| Formula | Symmetry | Case | Method | Workfunction [eV] |
|---|---|---|---|---|
| orthorhombic Sr₃Cu₂Ge₃ | Cmcm | (021) facet | DFT (r2SCAN) | 2.46 |
| Nb4C3 | C2/c | (22-1) surface | r2SCAN+rVV10 | 3.46 |
| hexagonal Nb₃W₂Si₃C | P6₃/mcm | (21-30) facet | r2SCAN+rVV10 | 4.66 |
| MnFeGa2 | P4/mmm | (110) surface | DFT (r2SCAN) | 4.07 |
| orthorhombic ZrIrZn | Cmcm | (110) facet | DFT (LDA) | 3.76 |
| orthorhombic ScMnB₂ | Pnma | (201) facet | DFT (r2SCAN) | 3.99 |
| monoclinic Cu₉Ta₈O₂₄ | C2/m | (11-2) facet | DFT (r2SCAN) | 4.49 |
| low-temperature phase MnBi | - | (21-30) facet | DFT (r2SCAN) | 4.22 |
| A15 Nb₃Ge | - | (111) facet | DFT (r2SCAN) | 3.78 |
| ZnAl4 | R-3m | (01-18) surface | DFT (r2SCAN) | 4.11 |
| monoclinic Ti₄Os₅Ge | C2/m | (010) facet | DFT (r2SCAN) | 4.76 |
| tetragonal SrZn₄ | I4/mmm | (110) facet | DFT (r2SCAN) | 3.61 |
| orthorhombic Zr₃FeN | Cmcm | (023) facet | DFT (r2SCAN) | 3.82 |
| tetragonal CdSnBi₂ | I-42d | (102) facet | r2SCAN+rVV10 | 4.18 |
| monoclinic Pd₃Bi₄ | C2/m | (10-1) facet | DFT (r2SCAN) | 4.19 |
| tetragonal Pt₂NiAl | P4/mmm | (221) facet | DFT (r2SCAN) | 4.78 |
| orthorhombic YPd₅Ag₄ | Cmmm | (010) facet | DFT (r2SCAN) | 4.50 |
| rhombohedral Zr₂WOs₃ | R-3m | (10-17) facet | DFT (r2SCAN) | 3.83 |
| PdAu2 | P-3m1 | (01-12) surface | DFT (r2SCAN) | 5.13 |
| cubic NiGaAl | F-43m | (110) facet, spin-restricted | DFT (r2SCAN) | 4.62 |
| HfZr2N3 | I4/mmm | (110) surface | DFT (PBEsol) | 2.37 |
| hexagonal AlTi₂TaN₄ | P6₃/mmc | (10-12) facet | DFT (PBEsol) | 3.68 |
| monoclinic Nb₆O | C2/m | (100) facet | DFT (r2SCAN) | 4.39 |
| rhombohedral TiNbO₃ | R-3 | (10-11) facet | DFT (r2SCAN) | 3.32 |
| BaSrPd2B2N2 | P4/nmm | (001) surface | DFT (r2SCAN) | 1.74 |
| orthorhombic Li₂Ca₉Sn₃O₄ | Cmmm | (021) facet | r2SCAN+rVV10 | 2.68 |
| InTh4Te3 | Im-3m | (211) surface | r2SCAN+rVV10 | 3.27 |
| VFeRuAl | F-43m | (110) surface, no spin | DFT (r2SCAN) | 4.73 |
| TbMoSi | Pmmn | (001) surface | DFT (r2SCAN) | 2.70 |
| trigonal TbYSb₂ | P-3m1 | (10-11) facet | r2SCAN+rVV10 | 3.08 |
| tetragonal Co₂B | I4/mcm | (111) facet | DFT (r2SCAN) | 4.70 |
| trigonal Zn₂ScTe₄ | P-3m1 | (01-14) facet | r2SCAN+rVV10 | 5.26 |